cobalt aluminide (CoAl) (space group Pm-3m), suspended (110)-oriented film, 1.2 nm in thickness,, 6 atomic layers, with 8.9 Cl atoms/nm² adsorbed in an ordered layer on the top face, 300 K, current along [001] by RPBE on rescaled PBEsol geometries (remark: not checked against measurements; the adsorbed atoms are so close that they probably repel and overlap) => ballistic Landauer conductance per width 8.56 G₀/nm, ballistic conductance per unit area 0.544 ×10¹⁵ S/m², ballistic conductance per unit area relative to bulk 1.17, bulk-normalized conductivity (CRTA, same τ as bulk) 0.857, ballistic conductance ratio G/G_clean (same crystallographic direction) 0.839
iridium (Ir) (space group Fm-3m), suspended (111)-oriented film, 0.67 nm in thickness,, 3 atomic layers, with 7.8 O atoms/nm² adsorbed in an ordered layer on the top face, 300 K, current along [10-1] by RPBE on rescaled r2SCAN geometries (remark: not checked against measurements; functionals differ widely on its moments) => G_ball/W (ΔE_F = -0.2 eV) 12.6 G₀/nm, G_ball/W (ΔE_F = -0.1 eV) 12.9 G₀/nm, G_ball/W (ΔE_F = +0.1 eV) 13.9 G₀/nm, G_ball/W (ΔE_F = +0.2 eV) 11.3 G₀/nm
Ir-Al compound IrAl (space group Pm-3m), suspended (100)-oriented film, 1.05 nm in thickness,, 7 atomic layers, both faces Al-terminated, 300 K, current along [011] by PBEsol + non-self-consistent spin-orbit coupling on rescaled r2SCAN geometries (remark: not checked against measurements; run without spin, though it may be magnetic) => G_ball/W (ΔE_F = -0.2 eV) 5.41 G₀/nm, G_ball/W (ΔE_F = -0.1 eV) 6.77 G₀/nm, G_ball/W (ΔE_F = +0.1 eV) 8.08 G₀/nm, G_ball/W (ΔE_F = +0.2 eV) 8.12 G₀/nm
nickel monoaluminide (NiAl) (space group Pm-3m), suspended (111)-oriented film, 0.74 nm in thickness,, 9 atomic layers, both faces Al-terminated, 300 K, current along [1-21] by PBEsol on rescaled r2SCAN geometries (remark: not checked against measurements) => G_ball/W (ΔE_F = -0.2 eV) 9.35 G₀/nm, G_ball/W (ΔE_F = -0.1 eV) 8.79 G₀/nm, G_ball/W (ΔE_F = +0.1 eV) 8.89 G₀/nm, G_ball/W (ΔE_F = +0.2 eV) 9.06 G₀/nm
gold (Au) (space group Fm-3m), suspended (100)-oriented film, 1.86 nm in thickness,, 9 atomic layers, 300 K, current along [001] by PBEsol on rescaled r2SCAN geometries (remark: not checked against measurements) => ballistic Landauer conductance per width 19.5 G₀/nm, ballistic conductance per unit area 0.821 ×10¹⁵ S/m², ballistic conductance per unit area relative to bulk 0.929, bulk-normalized conductivity (CRTA, same τ as bulk) 0.891
nickel disilicide (NiSi₂) (space group Fm-3m), suspended (111)-oriented film, 0.62 nm in thickness,, 6 atomic layers, both faces Si-terminated and cut 0.78 Å above the next Ni layer, with 8 O atoms/nm² adsorbed in an ordered layer on the top face, 300 K, current along [10-1] by RPBE on rescaled r2SCAN geometries (remark: not checked against measurements) => G_ball/W (ΔE_F = -0.2 eV) 2.98 G₀/nm, G_ball/W (ΔE_F = -0.1 eV) 3.08 G₀/nm, G_ball/W (ΔE_F = +0.1 eV) 4.69 G₀/nm, G_ball/W (ΔE_F = +0.2 eV) 6.71 G₀/nm
tungsten (W) (space group Im-3m), suspended (110)-oriented film, 2.24 nm in thickness,, 10 atomic layers, 300 K, current along [001] by DFT (r2SCAN) (remark: not checked against measurements) => G_ball/W (ΔE_F = -0.2 eV) 27.6 G₀/nm, G_ball/W (ΔE_F = -0.1 eV) 27.8 G₀/nm, G_ball/W (ΔE_F = +0.1 eV) 30.8 G₀/nm, G_ball/W (ΔE_F = +0.2 eV) 32.5 G₀/nm
molybdenum phosphide (MoP) (space group P-6m2), suspended (10-10)-oriented film, 1.12 nm in thickness,, 8 atomic layers, unlike faces with the top one P-terminated, with 9.7 H atoms/nm² adsorbed in an ordered layer on the top face, 300 K, current along [1-210] by PBEsol on rescaled r2SCAN geometries (remark: not checked against measurements) => G_ball/W (ΔE_F = -0.2 eV) 8.20 G₀/nm, G_ball/W (ΔE_F = -0.1 eV) 7.96 G₀/nm, G_ball/W (ΔE_F = +0.1 eV) 7.58 G₀/nm, G_ball/W (ΔE_F = +0.2 eV) 8.04 G₀/nm
Cu (space group Fm-3m), free-standing 1.43 nm thick (100) film, 8 atomic layers, 300 K, current along [011] by DFT (r2SCAN) (remark: not checked against measurements) => ballistic Landauer conductance per width 21.0 G₀/nm, ballistic conductance per unit area 1.14 ×10¹⁵ S/m², ballistic conductance per unit area relative to bulk 0.969, bulk-normalized conductivity (CRTA, same τ as bulk) 0.892
aluminum (Al) (space group Fm-3m), suspended (111)-oriented film, 0.69 nm in thickness,, 3 atomic layers, with 7.3 N atoms/nm² adsorbed in an ordered layer on the top face, 300 K, current along [1-21] by PBEsol on rescaled r2SCAN geometries (remark: not checked against measurements) => ballistic Landauer conductance per width 8.46 G₀/nm, ballistic conductance per unit area 0.942 ×10¹⁵ S/m², ballistic conductance per unit area relative to bulk 0.628, bulk-normalized conductivity (CRTA, same τ as bulk) 0.383, ballistic conductance ratio G/G_clean (same crystallographic direction) 0.744
rhodium metal (Rh) (space group Fm-3m), suspended (100)-oriented film, 0.76 nm in thickness,, 4 atomic layers, 300 K, current along [011] by RPBE on rescaled r2SCAN geometries (remark: not checked against measurements; functionals differ widely on its moments) => G_ball/W (ΔE_F = -0.2 eV) 20.7 G₀/nm, G_ball/W (ΔE_F = -0.1 eV) 21.5 G₀/nm, G_ball/W (ΔE_F = +0.1 eV) 18.7 G₀/nm, G_ball/W (ΔE_F = +0.2 eV) 16.7 G₀/nm
RhSi (space group Pnma), free-standing 0.64 nm thick (001) film, 8 atomic layers, both faces Si-terminated and cut 0.93 Å above the next Rh layer, 300 K, current along [010] by PBEsol + non-self-consistent spin-orbit coupling on rescaled r2SCAN geometries (remark: not checked against measurements) => ballistic Landauer conductance per width 4.31 G₀/nm, ballistic conductance per unit area 0.526 ×10¹⁵ S/m², ballistic conductance per unit area relative to bulk 1.40, bulk-normalized conductivity (CRTA, same τ as bulk) 1.50
scandium trialuminide (Al₃Sc) (space group Pm-3m), suspended (111)-oriented film, 1.18 nm in thickness,, 5 atomic layers, with 3.5 O atoms/nm² adsorbed in an ordered layer on the top face, 300 K, current along [10-1] by DFT (r2SCAN) (remark: not checked against measurements) => G_ball/W (ΔE_F = -0.2 eV) 5.85 G₀/nm, G_ball/W (ΔE_F = -0.1 eV) 5.57 G₀/nm, G_ball/W (ΔE_F = +0.1 eV) 5.24 G₀/nm, G_ball/W (ΔE_F = +0.2 eV) 5.10 G₀/nm
Pt-Al compound PtAl (space group P2₁3), suspended (100)-oriented film, 1.71 nm in thickness,, 14 atomic layers, both faces Al/Pt-terminated and cut 0.92 Å above the next Al/Pt layer, 300 K, current along the less conductive in-plane <100> axis by DFT (r2SCAN) (remark: not checked against measurements) => G_ball/W (ΔE_F = -0.2 eV) 4.80 G₀/nm, G_ball/W (ΔE_F = -0.1 eV) 4.15 G₀/nm, G_ball/W (ΔE_F = +0.1 eV) 5.58 G₀/nm, G_ball/W (ΔE_F = +0.2 eV) 6.32 G₀/nm
RuAl (space group Pm-3m), free-standing 0.75 nm thick (100) film, 5 atomic layers, both faces Al-terminated, 300 K, current along [011] by PBEsol on rescaled r2SCAN geometries (remark: not checked against measurements) => ballistic Landauer conductance per width 4.66 G₀/nm, ballistic conductance per unit area 0.485 ×10¹⁵ S/m², ballistic conductance per unit area relative to bulk 0.354, bulk-normalized conductivity (CRTA, same τ as bulk) 0.452
titanium nitride (TiN) (space group Fm-3m), suspended (110)-oriented film, 2.99 nm in thickness,, 20 atomic layers, 300 K, current along [001] by DFT (r2SCAN) (remark: not checked against measurements) => ballistic Landauer conductance per width 39.0 G₀/nm, ballistic conductance per unit area 1.01 ×10¹⁵ S/m², ballistic conductance per unit area relative to bulk 0.896, bulk-normalized conductivity (CRTA, same τ as bulk) 0.800
cobalt (Co) (space group P6₃/mmc), suspended (10-10)-oriented film, 1.06 nm in thickness,, 10 atomic layers, both faces Co-terminated and cut 0.71 Å above the next layer, 300 K, current along [0001] by r2SCAN on rescaled PBEsol geometries (remark: not checked against measurements) => ballistic Landauer conductance per width 13.8 G₀/nm, ballistic conductance per unit area 0.997 ×10¹⁵ S/m², ballistic conductance per unit area relative to bulk 0.730, bulk-normalized conductivity (CRTA, same τ as bulk) 0.734, ratio of majority-spin to total ballistic conductance 46 %
platinum silicide (PtSi) (space group Pnma), suspended (010)-oriented film, 0.9 nm in thickness,, 5 atomic layers, 300 K, current along [100] by PBEsol + non-self-consistent spin-orbit coupling on rescaled r2SCAN geometries (remark: not checked against measurements) => ballistic Landauer conductance per width 4.66 G₀/nm, ballistic conductance per unit area 0.401 ×10¹⁵ S/m², ballistic conductance per unit area relative to bulk 0.890, bulk-normalized conductivity (CRTA, same τ as bulk) 0.569
nickel monosilicide (NiSi) (space group Pnma), suspended (001)-oriented film, 0.84 nm in thickness,, 12 atomic layers, both faces Si-terminated and cut 0.59 Å above the next Ni layer, with 5.9 F atoms/nm² adsorbed in an ordered layer on the top face, 300 K, current along [010] by RPBE on rescaled r2SCAN geometries (remark: not checked against measurements) => ballistic Landauer conductance per width 6.19 G₀/nm, ballistic conductance per unit area 0.565 ×10¹⁵ S/m², ballistic conductance per unit area relative to bulk 1.00, bulk-normalized conductivity (CRTA, same τ as bulk) 0.816
Mo3Si (space group Pm-3n), free-standing 0.67 nm thick (100) film, 5 atomic layers, both faces Mo/Si-terminated, 300 K, current along the less conductive in-plane <100> axis by PBEsol on rescaled r2SCAN geometries (remark: not checked against measurements) => G_ball/W (ΔE_F = -0.2 eV) 6.53 G₀/nm, G_ball/W (ΔE_F = -0.1 eV) 7.04 G₀/nm, G_ball/W (ΔE_F = +0.1 eV) 7.19 G₀/nm, G_ball/W (ΔE_F = +0.2 eV) 7.78 G₀/nm
Pt (space group Fm-3m), free-standing 4.07 nm thick (111) film, 18 atomic layers, 300 K, current along [10-1] by RPBE on rescaled PBEsol geometries (remark: not checked against measurements) => G_ball/W (ΔE_F = -0.2 eV) 95.0 G₀/nm, G_ball/W (ΔE_F = -0.1 eV) 99.7 G₀/nm, G_ball/W (ΔE_F = +0.1 eV) 78.6 G₀/nm, G_ball/W (ΔE_F = +0.2 eV) 66.1 G₀/nm
palladium silicide (Pd₂Si) (space group P-62m), suspended (10-10)-oriented film, 0.56 nm in thickness,, 7 atomic layers, both faces Pd-terminated and cut 0.34 Å above the next Si layer, 300 K, current along [1-210] by PBEsol on rescaled r2SCAN geometries (remark: not checked against measurements) => ballistic Landauer conductance per width 2.56 G₀/nm, ballistic conductance per unit area 0.356 ×10¹⁵ S/m², ballistic conductance per unit area relative to bulk 1.01, bulk-normalized conductivity (CRTA, same τ as bulk) 0.671
vanadium disilicide (VSi₂) (space group P6₂22), suspended (0001)-oriented film, 0.42 nm in thickness,, 2 atomic layers, 300 K, current along [10-10] by PBEsol on rescaled r2SCAN geometries (remark: not checked against measurements) => ballistic Landauer conductance per width 2.17 G₀/nm, ballistic conductance per unit area 0.399 ×10¹⁵ S/m², ballistic conductance per unit area relative to bulk 0.941, bulk-normalized conductivity (CRTA, same τ as bulk) 1.36, proportion of the ballistic conductance G_bal in the spin channel with the higher transmission 50 %
Ru (space group P63/mmc), free-standing 1.49 nm thick (0001) film, 7 atomic layers, 300 K, current along [1-100] by PBEsol + non-self-consistent spin-orbit coupling on rescaled r2SCAN geometries (remark: not checked against measurements) => G_ball/W (ΔE_F = -0.2 eV) 29.3 G₀/nm, G_ball/W (ΔE_F = -0.1 eV) 30.9 G₀/nm, G_ball/W (ΔE_F = +0.1 eV) 29.0 G₀/nm, G_ball/W (ΔE_F = +0.2 eV) 28.9 G₀/nm